[rev-vdW-DF2] Ge2Bi2Te5 (#160), +0.75% (0001) biaxial strain: E(ε) − E(0) = 0.592 meV atom⁻¹, mean in-plane stress σ∥ (positive = tensile) = 0.525 GPa